formula & case & theory & remark & result \\
\hline
aqueous conversion of [Al(C6H4O2)2(H2O)2]⁻ (octahedral, singlet, ligand bound by 4 phenolic O) to [Al(C6H4O2)(C6H5O2)(OH)]⁻ (tetrahedral, singlet, ligand bound by 3 phenolic O, protonated at phenolic O) & balanced by liquid water; ligand, in any protonation state: catecholate & r2SCAN-D4/SMD//B3LYP-D4 with no outer waters & not checked against measurements & standard Gibbs energy change (ΔG°, 25 °C) 19.4 kJ mol⁻¹ \\
reaction Ru(chd)(CO)3(g) + 3 N2O(g) → Ru(s) + C6H6(g) + 3 CO2(g) + H2(g) + 3 N2(g) & chd: 1,3-cyclohexadiene & ωB97M(2) with measured sublimation enthalpies & the same calculation in ωB97M-V missed its lab check & ΔH_298K for the reaction -9.37 eV \\
gaseous Ti(iPr)Cl3⁻ & doublet, anion of: trichloro(isopropyl)titanium & ωB97X-D3(BJ) & - & zero-point vibrational energy (ZPVE) 2.595 eV \\
pristine W(110) & reaction MoCl5 → MoCl4* + Cl* at a full inhibitor layer of thiophene (bound by thiophene → C4H4S*; 2.7 per nm²), surface cell area 1.48 nm² & r2SCAN+rVV10 & not checked against measurements; from a constrained structure, not a true saddle & E$_{TS}$ − E(separated reactants) -1.21 eV; inhibitor-induced shift in transition-state energy (inhibited minus uninhibited surface, each at its best site) 5.55 eV \\
amorphous Si$_{3}$N$_{4}$ bearing 4.3 NH$_{2}$ groups and 4.3 NH groups per square nanometer & intact adsorbed HfF4, adsorbed at an areal density of 0.86/nm² & r2SCAN on r2SCAN+rVV10 geometries & one small patch, and a learned potential made the glass; the surface is metastable, as it has a lower form & change in vacuum level on adsorption (after minus before) 1.44 eV \\
Al(100) surface carrying 9.4 adsorbed fluorine atoms per nm², with no termination before adsorption & reaction F(g) → F(surface), 1.27 nm² supercell & rev-vdW-DF2//r2SCAN+rVV10 & r2SCAN+rVV10 missed its lab check; a rebuilt layer, which a real surface needn't reach & mean reaction energy between zero coverage and this coverage -5.71 eV \\
amorphous In-Zn oxide (In:Zn = 1:3) & O atom (bonded to 2 In and 1 Zn; 2.56 Å from the defect) at interstitial H (charge +1; as a hydroxyl; nearest metals Zn at 2.3 Å, In at 2.5 Å, Zn at 2.7 Å, Zn at 2.7 Å and Zn at 2.8 Å) & LAK on r2SCAN geometries & such values missed their lab check; a learned potential made the glass; includes a lasting rearrangement of the glass & ¹⁷O quadrupole coupling constant (C_Q) 3.67 MHz \\
amorphous In-Ga-Zn oxide (In:Ga:Zn = 2:1:1) & O atom (bonded to 2 In, 1 Ga and 1 Zn at 1.87 to 2.59 Å), defect-free, quenched sample 7 & LAK on r2SCAN geometries & such values missed their lab check; a learned potential made the glass & ¹⁷O quadrupole coupling constant (C_Q) -2.70 MHz \\